{"compound": "bare NiSi(010), in the setting Pnma, whose b is the shortest axis", "system": "surface Ni atom (bonded to 4 Si, and to Cl of the adsorbate; 0.2 Å above the adsorbate-free surface's top heavy atom) beside intact adsorbed SiMe2Cl2, coverage 0.89 per nm²", "method": "r²SCAN+rVV10", "remark": "the thin slab distorts; the surface is metastable, as it has a lower form; at best metastable, as a reacted form is lower", "min. Ni-Si bond distance [Å]": 2.24, "longest Ni–Si bond [Å]": 2.36, "Ni–Cl bond length to the adsorbate [Å]": 2.48}